DFT results

Compound & Space group & System & Functional & Remark & Result \\
\hline
tetragonal (P42/nmc) Hf$_{0.5}$Zr$_{0.5}$O$_{2}$:Al with Al at a cation-site fraction of 6.25% and compensating V_O at an O-site fraction of 1.56% & - & in-plane lattice fixed to the polar phase's (111) plane at -3% biaxial strain, most stable orientation of this phase, one Hf$_{15}$Zr$_{15}$Al$_{2}$O$_{63}$ special quasirandom structure & r²SCAN+rVV10 & the tetragonal cell is distorted, and is tetragonal only on average & average Born effective charge of Al 3.31 e; average Born effective charge of Hf 5.12 e; average Born effective charge of Zr 5.21 e; average Born effective charge of O -2.56 e \\
adsorbed W(CH$_{3}$NCH$_{2}$)(N(CH$_{3}$)$_{2}$) on W(110) & - & - & RPBE//rev-vdW-DF2 & the same calculation in rev-vdW-DF2 missed its lab check & formation energy w.r.t. W(s) + CH$_{4}$(g) + NH$_{3}$(g) + H$_{2}$(g) 3.98 eV \\
α-cristobalite SiO2(101) with 4.9 single silanols per nm² & - & reaction O-H* + GeMe4 → O-GeMe3* + CH4 (first ligand exchange), 1.63 nm² cell & RPBE//r²SCAN+rVV10 & r2SCAN+rVV10 missed its lab check on barriers & E$_{a}$ (from the adsorbed state) 1.81 eV; E(TS) − E(separated reactants) 2.05 eV; activation barrier for the reverse reaction, starting from the adsorbed products 2.48 eV; overall barrier height including desorption, max(E$_{j}$ − E$_{i}$) over all states i and later states j 2.05 eV \\
gaseous Si(O)HMe & - & name: hydrido(methyl)oxosilicon & ωB97M-V without VV10//ωB97X-D3(BJ) & not checked against measurements & static isotropic electronic polarizability α$_{iso}$ 6.23 Å3 \\
GaAl$_{7}$N$_{8}$ (gallium aluminum nitride) & No. 8 & W$_{\mathrm{i}}$ defect, chemically ordered alloy, elemental reservoirs (Δμ$_{i}$ = 0 for all species) & rev-vdW-DF2 with HSE06 band edges & a lower state may be missing; not checked against measurements & formation energy for E$_{F}$ in the middle of the band gap 10.28 eV; preferred defect charge q with the electron chemical potential at mid-gap 1 e \\
4H-SiC & - & W$_{\mathrm{i}}$ defect, 4H structure, net charge +2 & DFT (r2SCAN) & - & C Bader charge (one atom, 2.1 Å from the defect center) -2.32 e; Bader charge of one C atom 2.2 Å from the defect center (lower value of the 2 types at that distance) -2.57 e; C QTAIM charge (single atom, 2.2 Å from the defect centre, higher-valued of 2 site types there) -2.50 e; Si Bader charge (one atom, 2.2 Å from the defect center) 2.50 e; avg. Bader charge (2 Si sites, 2.3 Å from defect center) 2.59 e; avg. Bader charge (2 C sites, 2.3 Å from defect center) -2.58 e \\
amorphous indium-zinc oxide (1:1 In:Zn) & - & O atom (bonded to 2 In and 2 Zn; 3.28 Å from the defect) at an O vacancy (charge +2; the missing O was bonded to 2 In and 2 Zn; nearest metals Zn at 2.3 Å, In at 2.5 Å, In at 2.7 Å, Zn at 3.1 Å and Zn at 3.2 Å) & DFT (r2SCAN) & such values missed their lab check; a learned potential made the glass & ¹⁷O C_Q 1.76 MHz; electric-field-gradient (EFG) asymmetry η 0.77 \\
VAl3 & I4/mmm & (211) surface, outer planes as cut: Al/V/Al/Al at depths of 0.0/0.4/0.8/1.2 Å, axes: 3.8 × 3.8 × 8.3 Å & RPBE//rev-vdW-DF2 & not checked against measurements & specific surface energy (at mid-range chemical potentials) 1.88 J m-2 \\